* AlSc₅ (space group Cmmm, #65), (010) surface plane, Sc-terminated, with Sc and ScAl beneath: DFT (r2SCAN) azimuthally averaged tensile surface stress 0.8 N/m
* Cd₂Hg₂MgTe₅ (space group I4̄m2, #119), (1110) surface plane, Cd2Hg2MgTe5-terminated, with Cd2Hg2MgTe5 beneath: r2SCAN+rVV10 azimuthally averaged tensile surface stress 0.3 N/m